DFT results

We ran vdW-DF2 on Sc4InSeS2 (space group P2/m, No. 10) and found that its density of states within about 0.2 eV of the Fermi level is 0.573 states/eV per atom.

When Ti2MnIr2CoAl2 (space group P-4m2, No. 115) is calculated with PBEsol, the lattice constant a is 4.193 Å, the lattice constant c is 5.954 Å, the density is 10.28 g/cm³ and the mean distance to the nearest neighbour is 2.561 Å.

When the scandium indium gallium oxide Sc2InGaO6 (space group R-3, No. 148) (R-3 order with 33% unlike pairs) is calculated with PBEsol, the formation energy is -2.6 eV/atom.

When Zr2SC (space group P63/mmc, No. 194) (on the lattice of Nb2SC) is calculated with r²SCAN, the mean distance to the nearest neighbour is 2.332 Å and the mean distance from the Zr site to its 3 nearest neighbours is 2.255 Å.